First-principles data

reaction AlH(iPr-amd)* → Al(iPr-amd)* + H* on Co(0001), iPr-amd: N,N'-diisopropylacetamidinate | optB88-vdW//rev-vdW-DF2 (remark: the same calculation in rev-vdW-DF2 missed its lab check) | activation energy from the adsorbed reactant: 0.34 eV
surface reaction AlH(N(CH3)2)(ads) → AlH(ads) + N(CH3)2(ads) on Ni2Al3(10-11) with Al termination | rev-vdW-DF2 (remark: this method missed its lab check) | activation energy from the adsorbed reactant: 0.67 eV